Computed values

Calculations on a sheet of Mo2S3Te (P2/m) (1 layer) with DFT-LDA (remark: doubtful) yield an EA of 4.7 eV.

Calculations on tetragonal zinc oxide (No. 108) with r²SCAN yield an a-axis lattice constant of 6.388 Å and a c-axis lattice parameter of 5.189 Å.

Calculations on the (10-10) facet of trigonal Zr2N (No. 164) (14.1-Å-thick slab) with HSE (remark: doubtful: it includes the strain energy of another functional's geometry) yield a specific surface energy of 2.4 J m-2.

Calculations on orthorhombic MoIrSi (No. 62) with optB86b-vdW yield a density of states within about 0.4 eV of the Fermi energy of 0.709 states/eV per atom.

With GGA-PBEsol, we obtain for the (110) facet of monoclinic strontium pyrophosphate (No. 12) (5.7-Å-thick slab) a specific surface energy of 0.7 J m-2.

With HSE, we obtain for a neutral Rh vacancy defect (Vac_Rh) in monoclinic RhPO5 (No. 15) (28-site supercell) a density of states within about 0.4 eV of the Fermi energy of 0.029 states/eV per atom, a spin polarization near E_F of -97.61 %, a net spin magnetisation per cell of 3 μB and a largest on-site spin moment of 1.070 μB.

Calculations on Mn5B3 (Fmmm) with BEEF-vdW yield a density of states within about 0.4 eV of the Fermi energy of 0.752 states/eV per atom, a spin polarization near E_F of 41.17 % and a largest on-site spin moment of 1.738 μB.

Calculations on C40 TaSi2 (P6422) with r2SCAN-L yield a density of states within about 0.4 eV of the Fermi energy of 0.287 states/eV per atom.